| crystal | symmetry | method | result |
|---|---|---|---|
| cubic AlCu6Y12 | Im-3, no. 204 | r²SCAN | average partial charge on copper by Bader partitioning -1.85 e; average partial charge on aluminum by Bader partitioning -2.62 e |
| monoclinic AgBa8Pd2Rh | P2/m, no. 10 | r²SCAN | main component V_zz of the EFG tensor at Ag 4.61 ×10²¹ V/m²; EFG asymmetry parameter η at the Ag site 0.57 |
| Ca3TaO6 | C2/m | r²SCAN | volume per atom 13.7 Å3/atom |
| triclinic C13H21NaO4 | P1, no. 1 | r²SCAN+rVV10 | calculated band gap 4.40 eV |
| AgC5O3NH4S | C2 | r²SCAN+rVV10 | electron band mass 4.50 m_e |
| monoclinic Cl6KMnTi | C2/c, no. 15 | r²SCAN+U+rVV10 | Cl 3p orbital occupancy per atom 5.6; occupied Cl 3p band centre relative to the VBM -3.14 eV |
| tetragonal Ni12P5 | - | r²SCAN | interband ε_2 at 3 eV 10; interband ε_2 at 5 eV 7.2 |
| rhombohedral Ca4La | R-3m, no. 166 | r²SCAN | volume per atom 42.2 Å3/atom |